r²SCAN on r²SCAN+rVV10 geometries predicts that the reaction Si-N + HCl → Si-Cl + H-N of one molecule with one Si-N bond in amorphous SiOCN with 11 at.% H (Si<sub>40</sub>O<sub>40</sub>N<sub>18</sub>C<sub>10</sub>H<sub>14</sub> model) (at one 1.69 Å bond picked for a low transition state, with the attacked Si bonded to 2 O and 2 N, and the leaving N to 1 H and 2 Si at angles of 117° and 135° to the bond) (remark: the same calculation in r2SCAN+rVV10 missed its lab check on reaction energies; the glass is a bond-switching model; the attacked bond doesn't fully break) has a Δ<sub>r</sub>E relative to the infinitely separated molecule and glass, negative if exoergic of -0.22 eV. HSE06 predicts that interstitial N in HfZrO4 [Pc] (polar orthorhombic phase, Hf and Zr in alternate (001) planes, charge 0, spin 1/2, about C1 symmetry, nucleus: O with 2 Hf at 2.06 to 2.16 Å and 1 Zr at 2.11 Å, 2.59 Å from the atom with the most spin) has a p-orbital spin population in the atom's PAW sphere of 0.023 electrons. PBEsol predicts that nickel monoaluminide (NiAl) [Pm-3m] (in tension along [110], other stresses relaxed) (remark: past the first instability in r2SCAN) has a true tensile stress at 25% strain of 25.7 GPa and a true tensile stress at 27.5% strain of 25.4 GPa. HSE06-D3(BJ)//r²SCAN+rVV10 predicts that the reaction O-Zr(C5H5)(NMe2)2* + H2O → O-Zr(C5H5)(NMe2)(OH)* + HNMe2 (co-reactant's ligand exchange; following O-H* + ZrCp(NMe2)3 → O-Zr(C5H5)(NMe2)2* + HNMe2; the grafted Zr is bonded to two O of the surface) on hydroxylated m-ZrO<sub>2</sub>(-111) (4.5 bridging OH nm⁻²) (1.33 nm² cell) (remark: not checked against measurements; includes a rearrangement after desorption) has a product desorption energy of -0.85 eV. transition-state theory on optB88-vdW//r²SCAN+rVV10 gives the reaction AlMe2(OiPr) → C5H12AlO* + H* (by C-H scission; AlMe2(OiPr) = isopropoxodimethylaluminium) at a full inhibitor layer of acetic acid (bound by AcOH → C2H3O2* + ½ H2; 6.7 per nm²) on Cu(111) (clean surface) (1.48 nm² cell, gas at 10 Pa) (remark: not checked against measurements; assumes that the H is carried off; the inhibitors move aside, over an unknown barrier; with estimated vibrations) a log10 of the net rate per site in s⁻¹ at 150 °C, for this reaction in the absence of competing ones of -15.3, a log10 of the net rate per site in s⁻¹ at 250 °C, for this reaction in the absence of competing ones of -12.7 and a log10 of the net rate per site in s⁻¹ at 350 °C, for this reaction in the absence of competing ones of -10.8. CCSD(T)//PBE0-D3(BJ) predicts that the gas-phase reaction SeEt2 + H2O → SeEt(OH) + C2H6 (remark: not checked against measurements; the barrier from the reactants' complex may be much higher) has a H<sub>TS</sub> − ΣH(separated reactants) at 298 K, one step of 363.0 kJ/mol. ωB97M-V/SMD//B3LYP-D4 predicts that the aqueous cleavage of the Si-O bond of Si(OH)3-OCH3 (a cluster model of deposited SiO2) by HF2⁻ (3 further explicit waters, etchant at 1 mol/L, associative path) (remark: this method missed its lab check) has a largest free energy barrier at 25 °C measured from the reactants or any preceding minimum of 54.4 kJ/mol, a common logarithm of the transition-state theory (TST) rate per bond per second in 1 molar etchant at 25 °C of 3.3 and a log10 k<sub>Eyring</sub> (second order, per bond, k in L mol⁻¹ s⁻¹, dilute limit, 25 °C) of 3.3. CCSD(T)//ωB97X-D3(BJ) predicts that the gas-phase dissociative electron attachment e⁻ + OsS3 → OsS2 + S⁻ (remark: not checked against measurements; some of this molecule's thresholds have a large triples correction) has a thermodynamic threshold energy at 0 K of 2.89 eV. PBE0-D3(BJ)/SMD//B3LYP-D4 predicts that the aqueous cleavage of the Si-N bond of Si(NH2)3-NHSi(OH)3 (a cluster model of silicon nitride) by water (helped by H3PO4) (3 further explicit waters, etchant at 1 mol/L, associative path) (remark: this method missed its lab check; probably overstates the barrier, as another protonated group would leave first; another path, with a much lower barrier, may be taken instead; ωB97M-V's Si-N barriers are far below those from measured etch rates) has a free energy of activation ΔG<sub>act</sub> (25 °C, max. rise from reactants or any prior minimum, even off-path) of 83.9 kJ/mol and a common logarithm of the transition-state theory (TST) rate per bond per second in 1 molar etchant at 25 °C of -1.9. optB88-vdW//rev-vdW-DF2 predicts that SiClI<sub>3</sub> on Ru/Si-terminated RuSi(110) (CsCl prototype) (remark: the same calculation in rev-vdW-DF2 missed its lab check; some starts fell apart, so it may be short-lived) has an adsorption energy (negative values indicate binding) of -1.24 eV and an E<sub>form</sub> using HCl, SiH<sub>4</sub>, HI and H<sub>2</sub> gases as references of -4.07 eV. HISS gives STHs (O-O peroxide defect, q = +2) in a-In-Ga-O (In/Ga = 2/1) (on atoms within a few Å of an O site at the top of the valence band, originally bonded to In at 2.06 Å, In at 2.10 Å, In at 2.28 Å, Fermi level at the conduction band minimum, against the perfect film) (remark: a learned potential made the glass; not checked against measurements, and a related check on crystals missed; one site in one model) an E<sub>f</sub> (q = +2) of 3.56 eV. scalar-relativistic r²SCAN predicts that the Sc + Zn system (two neutral atoms in free space) (lowest electronic state found, head-on collision, by centre-of-mass energy) (remark: not checked against measurements) has a classical turning point at 1000 eV of 0.519 angstrom and a classical turning point at 3000 eV of 0.3536 angstrom.